DFT results

formula & space group & case & method & remark & result & measured \\
\hline
orthorhombic intermetallic Ni$_6$Pd$_8$In & Fmmm & double counting: fixed, kelvin: 600 & PBEsol+DMFT at 600 K with a fixed double counting & - & magnetic ions' share of the states at the poorer edge of the gap by DMFT, taken as 0 if there is no gap or a wide band sets it 0.00 % & - \\
cubic copper tungsten oxide (Cu$_3$WO$_6$) & Pa-3 & - & r2SCAN+U & - & shear modulus 58 GPa; Young's modulus 153 GPa & - \\
tetragonal titanium aluminum antimonide (Ti$_5$AlSb$_2$) & I4/mcm & - & r2SCAN meta-GGA & - & bulk modulus 125 GPa & - \\
tetragonal AlPO$_4$ & I4/m & - & HSE06 hybrid DFT & - & calculated band gap 7.2 eV & AlPO4 (phase not stated): optical gap 8.1 eV \\
rhombohedral Bi$_3$MnFe$_3$ThO$_{12}$ & R3 & - & r2SCAN meta-GGA & - & largest atomic moment 3.84 μB; magnetisation 0.00 T; lead of parallel spins over the best other order -204.3 meV per magnetic atom & - \\
orthorhombic intermetallic YNbCo & Pbcm & - & r2SCAN meta-GGA & - & volume 20 Å³ per atom & - \\
BaCr5Fe3 & P-3m1 & - & r2SCAN meta-GGA & - & formation energy 0.2 eV per atom & - \\
Sc2Sn2O5 & P21/c & - & r2SCAN+rVV10 & - & formation energy -2.8 eV per atom & - \\
orthorhombic calcium silver hafnium oxide (CaAg$_2$HfO$_4$) & Pbcn & - & r2SCAN meta-GGA & - & density 6.77 g/cm³; energy above competing phases 14 meV/atom; cohesive energy 5.52 eV/atom & - \\
monoclinic intermetallic WNiCu$_2$ & Pm & - & r2SCAN meta-GGA & - & volume 12 Å³ per atom & - \\
rhombohedral mercury nickel oxide (HgNiO$_3$) & R-3 & - & r2SCAN meta-GGA & - & density 8.95 g/cm³; cohesive energy 3.35 eV/atom & - \\
MnRhAl2 & I4/mmm & - & r2SCAN meta-GGA & - & largest atomic moment 3.37 μB; magnetisation 0.00 T; size of the spin polarisation at Fermi level 0.00 %; lead of parallel spins over the best other order -121 meV per magnetic atom & - \\
monoclinic GeMoO$_4$ & P2/c & - & the RPA on formation and cohesion (on r2SCAN's orbitals) & - & formation energy by the RPA -1.86 eV per atom; cohesive energy by the RPA 5.20 eV per atom & - \\
W3Ni3BP2 & P-62m & - & r2SCAN meta-GGA & - & density 12.74 g/cm³; energy above competing phases 178 meV/atom; cohesive energy 5.89 eV/atom; states at Fermi level 0.61 per eV per atom & - \\
TcNiSi2 & P21 & - & r2SCAN meta-GGA & - & volume 12 Å³ per atom & - \\
MnTa$_{15}$C$_{16}$ & Im-3m, cubic & u: 5.8, double counting: fixed, bands: pbesol, kelvin: 600 & PBEsol+DMFT at 600 K with U = 5.8 eV and a fixed double counting, paramagnetic & - & paramagnet's gap by DMFT 0.0 eV; paramagnet's largest lasting local moment along one axis by DMFT 2.87 μB; largest instantaneous local moment along one axis by DMFT 3.25 μB & - \\
rhombohedral magnesium cobalt copper antimonide (Mg$_8$Co$_3$Cu$_5$Sb$_8$) & R3m & - & r2SCAN meta-GGA & - & density 5.97 g/cm³; energy above competing phases 53 meV/atom; cohesive energy 3.09 eV/atom; states at Fermi level 0.27 per eV per atom & - \\
(10-10) NiAs-type IrSn surface & - & - & r2SCAN meta-GGA & - & work function 4.5 eV & - \\
tetragonal strontium niobium oxide (SrNb$_2$O$_5$) & I4/mmm & - & r2SCAN meta-GGA & - & net magnetic moment 0.0 μB per atom & - \\
triclinic ZrSeF$_2$ & P-1 & - & r2SCAN+rVV10 & - & calculated band gap 0.9 eV & - \\
needle-like SrHfSe$_3$ & Pnma & - & a fit to the RPA's screening (on r2SCAN's bands) & - & inverse range of the screening 1.24 Å⁻¹ & - \\
monoclinic AgSbTe & P2$_1$/c & - & r2SCAN+rVV10 & - & shear modulus 18 GPa; Young's modulus 47 GPa & - \\
K4AgCuSiF12 & P2/m & - & r2SCAN+U+rVV10 & - & volume 14 Å³ per atom & - \\
cubic intermetallic Nb$_6$NiAl & Pm-3 & - & r2SCAN meta-GGA & - & density 7.92 g/cm³; energy above competing phases 59 meV/atom; cohesive energy 5.99 eV/atom; states at Fermi level 0.99 per eV per atom & - \\
Ag3ScO3 & P-1 & - & r2SCAN meta-GGA & - & density 6.77 g/cm³; energy above competing phases 23 meV/atom; cohesive energy 4.49 eV/atom & - \\
orthorhombic yttrium germanide (Y$_2$Ge) & Cmcm & - & r2SCAN meta-GGA & the magnetic order is undecided & largest atomic moment 0.51 μB; magnetisation 0.01 T; size of the spin polarisation at Fermi level 14 % & - \\
hexagonal scandium tantalum nitride (Sc$_2$TaN$_3$) & P6$_3$/mmc & - & r2SCAN meta-GGA & - & density 7.95 g/cm³; cohesive energy 7.04 eV/atom; states at Fermi level 0.049 per eV per atom & - \\
monoclinic Cs$_8$CrAs$_{14}$O$_4$ & C2 & - & r2SCAN+rVV10 & - & density 4.15 g/cm³; energy above competing phases 61 meV/atom; cohesive energy 3.27 eV/atom & - \\
orthorhombic Nb$_2$V$_5$MnSiB$_4$ & Imm2 & spin polarisation off & r2SCAN meta-GGA & - & density 6.48 g/cm³; cohesive energy 5.84 eV/atom; states at Fermi level 0.701 per eV per atom & - \\
trigonal Ca$_2$SnPF$_3$ & P-3m1 & - & r2SCAN meta-GGA & - & calculated band gap 0.0 eV & - \\
NaHF2 & R-3m & - & HSE06 hybrid DFT & - & calculated least direct gap 9.22 eV & - \\
orthorhombic MnPt$_2$AsF$_3$ & Imma & - & r2SCAN+rVV10 & - & density 8.62 g/cm³; energy above competing phases 67 meV/atom; cohesive energy 4.77 eV/atom; states at Fermi level 0.26 per eV per atom & - \\